Simulation summary

P63mc GaN containing 1.2×10²¹ cm⁻³ of Sn_N substitutional defects (2.78% of N sites), periodic neutral impurities, r2SCAN lattice of the undoped host, spin-orbit coupling neglected | r2SCAN (remark: not checked against measurements) | calculated mean energy of the second-lowest minority-spin impurity band in the gap (above the valence band edge) 1.63 eV | calculated bottom of the second-lowest minority-spin impurity band in the gap (above the valence band edge) 1.36 eV | calculated top of the second-lowest minority-spin impurity band in the gap (above the valence band edge) 2.20 eV | filling of the second-lowest minority-spin impurity band in the gap 87 % | share on Sn of the second-lowest minority-spin impurity band in the gap 35 % | share on Sn's neighbors of the second-lowest minority-spin impurity band in the gap 25 %